First-principles data

SnTaGe₂ (P3m1, No. 156) by DFT (PBEsol) -> near-Fermi-level density of states (DOS, window half-width ≈ 0.4 eV) 0.514 states/eV per atom